DFT results

We ran PBEsol on a neutral B interstitial defect (B_i) in Hf5TiC6 (hafnium titanium carbide) [P-3m1, No. 164] (36-atom supercell, referenced to the pure elements) and found that its formation enthalpy is 1.09 eV.
When a neutral missing La atom (v_La) (site 2 of 3) in La3Y2LuO9 (lanthanum yttrium lutetium oxide) [P3m1, No. 156] (30-atom supercell, referenced to the pure elements) is calculated with r2SCAN+D3(BJ), the formation enthalpy is 12.34 eV.
When a neutral missing Ga atom (v_Ga) in Ga2S2Se [I41md, No. 109] (40-atom supercell, referenced to the pure elements) is calculated with r²SCAN, the formation enthalpy is 3.76 eV.
When a neutral Al-on-Y antisite in Y3AlO6 [R-3] (40-atom cell, from the pure elements) is calculated with PET-OMat-S (machine-learned potential), the formation enthalpy is 2.86 eV.
When a neutral missing N atom (v_N) in MgZr2N (magnesium zirconium nitride) [R3m, No. 160] (28-atom supercell, referenced to the pure elements) is calculated with SevenNet-l3i5 (machine-learned potential), the formation enthalpy is 3.17 eV.
We ran SevenNet-l3i5 (machine-learned potential) on a neutral Ti-on-Ge antisite (Ti_Ge) in Ti2VGe2 (titanium vanadium germanide) [P4/mbm, No. 127] (30-atom supercell, referenced to the pure elements) and found that its formation enthalpy is 2.09 eV.
When a neutral missing Mg atom (v_Mg) in MgAuSb (magnesium gold antimonide) [I-4m2, No. 119] (biaxially strained by -2% in the (001) plane, supercell of 24 atoms, pure-element chemical potentials) is calculated with OFR2, the formation enthalpy is 0.72 eV.
When a neutral Pd interstitial in RhPd3Ge4 [Pm] (32-atom cell, from the pure elements) is calculated with LDA (remark: doubtful: it includes the strain energy of another functional's geometry), the formation enthalpy is 0.40 eV.
When a neutral Na interstitial (Na_i) in NaBiHf2O6 (sodium bismuth hafnium oxide) [Imm2, No. 44] (30-atom supercell, referenced to the pure elements) is calculated with PBEsol, the formation enthalpy is 1.63 eV.
When a neutral missing Ni atom (v_Ni) in Ca2NiC2 (calcium nickel carbide) [P-3m1, No. 164] (30-atom supercell, referenced to the pure elements) is calculated with r²SCAN, the formation enthalpy is 1.71 eV.
When a neutral Ir-on-Zr antisite (Ir_Zr) in Zr4MoIr3 intermetallic [I4/mmm, No. 139] (32-atom supercell, referenced to the pure elements) is calculated with HSE06 (remark: doubtful: it includes the strain energy of another functional's geometry), the formation enthalpy is 2.56 eV.
When a neutral Ga-on-Al antisite in In2GaAl2N5 [I-4m2] (50-atom cell, from the pure elements) is calculated with WC (remark: doubtful: it includes the strain energy of another functional's geometry), the formation enthalpy is 1.80 eV.
When a neutral missing O atom (v_O) (site 1 of 3) in Ruddlesden–Popper Sr2LaMn2O7 (48-atom supercell, referenced to the pure elements) is calculated with r2SCAN+rVV10 (remark: doubtful), the formation enthalpy is 3.98 eV.
We ran r²SCAN on a neutral O interstitial defect (O_i) in TiNb2Al9 intermetallic [Fmmm, No. 69] (36-atom supercell, referenced to the pure elements) and found that its formation enthalpy is -1.99 eV.
When a neutral missing Ti atom (v_Ti) (next to 6 C) in Ti4C3O [R-3m, No. 166] (32-atom supercell, referenced to the pure elements) is calculated with mBEEF (remark: doubtful: it includes the strain energy of another functional's geometry), the formation enthalpy is 6.77 eV.
We ran PBEsol on a neutral missing Pt atom (v_Pt) in Rh2PtIn intermetallic [P4/mmm, No. 123] (32-atom supercell, referenced to the pure elements) and found that its formation enthalpy is 1.93 eV.